Simulation summary

When NiRhTeO6 (P42nm) is calculated with r²SCAN+U, the valence band effective density of states N_v at room temperature is 1.4e+20 per cm³, the energy separation to the next valence band of the same spin is 0.00 eV and the energy spacing ΔE between the α- and β-spin valence-band tops is 0.15 eV.
We ran hybrid DFT (HSE06) on rhombohedral Ac3CmZr4O14 (R-3m) and found that its calculated minimum vertical gap between the valence and conduction bands is 5.09 eV and its calculated band gap in the presence of spin-orbit coupling is 4.65 eV.
We ran DFT (r2SCAN) on monoclinic AuScS2 (P2/c) and found that its electron effective mass in a direction tilted 14 degrees from the a axis is 0.30 mₑ, its electron m* at 14° relative to the a–b plane normal is 0.77 mₑ and its effective electron mass in the b direction is 1.1 mₑ.
We ran DFT (r2SCAN) on rhombohedral CaLa2Ru (R-3m) and found that its calcium electric field gradient (V_zz) is 1.03 ×10²¹ V/m², its EFG asymmetry (Ca) is 0.00, its Ca quadrupolar coupling magnitude is 1.02 MHz, its highest pure quadrupole resonance frequency of calcium is 0.218 MHz, its lanthanum electric field gradient (V_zz) is 1.47 ×10²¹ V/m² and its EFG asymmetry (La) is 0.00.
We ran DFT (r2SCAN) on tetragonal SrZn2InGe (I4mm) and found that its ε′(633 nm) is 4.7 and its optical dielectric constant (imaginary part, 633 nm) is 21.
We ran r²SCAN+rVV10 on orthorhombic AcIBr2 (Cmcm) and found that its actinium electric field gradient (V_zz) is 12.6 ×10²¹ V/m², its EFG asymmetry (Ac) is 0.41, its iodine electric field gradient (V_zz) is -23.7 ×10²¹ V/m², its EFG asymmetry (I) is 0.59, its I quadrupolar coupling magnitude is 395 MHz and its highest pure quadrupole resonance frequency of iodine is 112 MHz.
When monoclinic Ti5VC3 (C2/m) is calculated with DFT (r2SCAN), the 11 component of the elastic stiffness tensor in Voigt notation is 374 GPa, the 12 component of the elastic stiffness tensor in Voigt notation is 96.0 GPa, the 13 component of the elastic stiffness tensor in Voigt notation is 149 GPa, the 22 component of the elastic stiffness tensor in Voigt notation is 399 GPa, the 23 component of the elastic stiffness tensor in Voigt notation is 95.5 GPa and the 33 component of the elastic stiffness tensor in Voigt notation is 374 GPa.
When tetragonal BaLa2S4 (I-42d) is calculated with r²SCAN+rVV10, the energy above hull (E_hull) is 0.0 meV atom⁻¹, the E_coh per atom is 5.81 eV atom⁻¹ and the crystallographic density D_x is 5.09 g cm⁻³. Experiment gives BaLa2S4 (Th3P4 type, I-43d) a density of 5.09 g/cm³ (X-ray density).
When orthorhombic LiZnAsO4·H2O (Pna21) is calculated with r²SCAN shifted to the HSE06 gap, the energy at which direct absorption first reaches 1 per micrometre is 5.73 eV, the calculated excess of the optical onset over the energy gap is 0.38 eV, the energy at which direct absorption first reaches 10 per micrometre is 6.17 eV, the 589 nm absorption coefficient due to k-conserving transitions is 0.00 per μm and the ideal PCE at 0.5 μm absorber thickness (direct transitions only) is 0.0 %.
When Ca2Ni3RuGe4 (P-4m2) is calculated with DFT (r2SCAN), the volume-normalised absorption cross-section of a small spherical particle in water over 400–700 nm is 24 μm²/μm³ and the volume-normalised absorption cross-section of a small spherical particle in water over 700–1350 nm is 4.5 μm²/μm³.
When Sr2Pd6As3 (P-62m) is calculated with DFT (r2SCAN) (remark: metallic, and in good metals electrons carry most of the heat), the electronic thermal conductivity from the Wiedemann–Franz law at room temperature is 27 W/(m K), the B/G ratio is 2.58, the longitudinal sound velocity v_L is 4.33 km s⁻¹, the transverse sound velocity is 2.19 km s⁻¹, the average sound velocity is 2.45 km s⁻¹, the θ_Debye is 272 K and the lower limit of lattice thermal conductivity is 0.67 W/(m K).
We ran DFT (r2SCAN) on orthorhombic Ti4CSb2 (Pbam) and found that its average Bader volume of Ti is 11.5 Å³, its average Bader volume of C is 15.3 Å³ and its average Bader volume of Sb is 29.6 Å³.